DFT results

Crystal	Space group	Functional	Result
Sr3Ta2O2N4	I4/mmm	DFT-HSE06	calculated VBM–CBM gap 0.20 eV
IrNi₄Mn	Cmmm	DFT-r2SCAN	minimum Ni–Ni interatomic distance 2.45 Å; shortest Mn–Ir bond length 2.55 Å
C₁₆H₁₂CuN₄O₄	C2/c	r²SCAN+rVV10	K/μ 1.60; longitudinal speed of sound 3.43 km s⁻¹; shear wave velocity 2.00 km s⁻¹; Debye-averaged speed of sound 2.22 km s⁻¹; θ_D 309 K; κ_min 0.90 W/m·K
CrMo	Pm-3m	DFT-r2SCAN	bulk modulus B 225 GPa
Mg2Zr2Rh3	R-3m	DFT-r2SCAN	E_f -0.69 eV atom⁻¹
BiSn₁₂In₁₆	Cm	DFT-r2SCAN	calculated VBM–CBM gap 0.00 eV
ZrAgBa₂S₅	Cmc2₁	r²SCAN+rVV10	Ag 4d partial density of states at the Fermi level per eV per Ag atom 0.46; Ba 5d partial density of states at the Fermi level per eV per Ba atom 0.050; Zr 4d partial density of states at the Fermi level per eV per Zr atom 0.064; S 3p partial density of states at the Fermi level per eV per S atom 0.41
ZrGe₃	Cmcm	DFT-r2SCAN	shear modulus of elasticity 71.8 GPa; tensile modulus 176 GPa; Poisson's ratio (μ) 0.23; D_calc 6.99 g/cc; incompressibility K 108 GPa; universal anisotropic index 0.15
GdAsS	Pnma	DFT-r2SCAN	total magnetic moment per atom 0.00 μB per atom
InAg₂Sr₅	I4/mcm	DFT-r2SCAN	magnetic moment on the indium atom -0.06 μ_B
AlGaHf	Imma	DFT-r2SCAN	hafnium electric field gradient (V_zz) 1.28 ×10²¹ V/m²; η of the EFG at Hf 0.11; magnitude of e²qQ/h at the Hf site 104 MHz; highest-frequency Hf NQR line 22.3 MHz; gallium electric field gradient (V_zz) 3.10 ×10²¹ V/m²; η of the EFG at Ga 0.41
ZnCu₆Sc₂	P-3m1	DFT-r2SCAN	mean Bader basin volume V_Bader of Sc 11.4 Å³; mean Bader basin volume V_Bader of Cu 15.1 Å³; mean Bader basin volume V_Bader of Zn 15.6 Å³